First-principles data

compound; system; theory; remark; result
a-In–Ga–Zn–O with cation ratio In:Ga:Zn = 1:3:2; "Ga atom (neighbours O at 1.82, 1.85, 1.85 and 1.92 Å; nearest metal In at 3.01 Å; 4.56 Å from the defect) at an O vacancy with one H 2.4 Å away (charge 0; as H on metal; the missing O was bonded to 2 In, 1 Ga and 1 Zn; the metals nearest to the vacant site are In at 2.0 Å, In at 2.1 Å, Ga at 2.2 Å, Zn at 2.5 Å and Zn at 3.6 Å)"; HSE06 on r2SCAN geometries; "not checked against measurements; a learned potential made the glass; this method's Ga and In couplings were 30 to 70% too small in two measured radicals; the isotropic part lacks core polarization; this form is never the stable one in HSE06"; "⁶⁹Ga isotropic hyperfine coupling constant 119 MHz; principal value of A(⁶⁹Ga) with the smallest magnitude 113 MHz; ⁶⁹Ga hyperfine coupling Ayy (intermediate-magnitude principal value) 113 MHz; ⁶⁹Ga hyperfine principal value (largest in magnitude) 131 MHz"
dissociation of adsorbed O3 into O2* and O* on Ir(111) bearing 1.9 hexafluoroacetylacetonate per nm²; 1.61 nm² cell, hfac: hexafluoroacetylacetonate; harmonic transition-state theory on rev-vdW-DF2; "this method missed its lab check on clean surfaces' barriers; the layer rearranges into a higher form than its reference, and a lower one may exist; an adsorbed state may be short-lived; it may split as it lands; no saddle, as the path falls straight to the products"; "log10 k_fwd (s⁻¹) at 200 °C 12.2; log10 k_fwd (s⁻¹) at 300 °C 12.1; log10 k_fwd (s⁻¹) at 400 °C 12.1"
HF-induced splitting of SiF3-OSiH3 (SiO2 model cluster) at its Si–O bond under aqueous conditions; explicit solvation by 6 further H2O, 1 mol dm⁻³ etchant, by an associative mechanism; PBE0-D3(BJ)/SMD//B3LYP-D4; this method missed its lab check; "Gibbs free energy of the reactant complex relative to the separated reactants at 25 °C 32.5 kJ/mol; G_rel of the 1st intermediate (adduct, T = 25 °C, referenced to separated reactants) -6.6 kJ/mol; ΔG‡(TS2) with respect to the separated reactants for Si–O bond formation at 25 °C 24.5 kJ/mol; G(INT2, adduct) − G(separated reactants) at 25 °C 8.1 kJ/mol; G(INT3, adduct) − G(separated reactants) at 25 °C 2.4 kJ/mol; Gibbs energy ΔG of the fourth TS (silicon–oxygen bond cleavage and hydrogen transfer) relative to the separate reactants at 25 °C 22.4 kJ/mol"
formation of WHF(CO)5 from W(CO)5 and HF by gas-phase oxidative addition; -; ωB97X-D3(BJ); -; "entropy of activation at 298 K and 1 bar (singlet pathway, from separated reactants) -127.1 J/(mol K); zero-point vibrational energy contribution to the enthalpy of activation from separated reactants along the singlet path -5.6 kJ/mol"